DFT results

amorphous SiO2 with 1.4 free OH per nm², etch step (*O)3Si(OH) + HF(g) + NH3(g) → (*O)3SiF + H2O(g) + NH3(g) (HF replacing OH, with NH3 as the proton's relay), at the Si that starts bonded to O at 1.62, O at 1.64, O at 1.64 and O at 1.66 Å, whose 1.62 Å bond breaks, 1.45 nm² cell
functional: r2SCAN+rVV10
remark: one patch of a glass that a learned potential made; one site of one small amorphous model; the surface is metastable, as it has a lower form
energy of the highest occupied state of the initial slab, referenced to vacuum: -8.00 eV
E_LUMO (slab, before reaction, vs. vacuum): -2.22 eV

Si(111), with one H on each top Si atom, reaction Si-H* + SiH3(NiPr2) → Si-SiH3* + HNiPr2 (ligand exchange on a hydrogen-ended surface), 1.15 nm² cell
functional: r2SCAN+rVV10
remark: its k-points omit Γ, so the gap may be too wide
energy of the slab's highest occupied state with respect to vacuum prior to reaction: -5.05 eV
pre-reaction slab LUMO (vs. vacuum): -3.62 eV
vacuum-aligned highest occupied eigenvalue of the slab in the final state without any gas-phase product: -5.05 eV
position of the reacted slab's lowest empty electronic state relative to E_vac after release of any product gas: -3.62 eV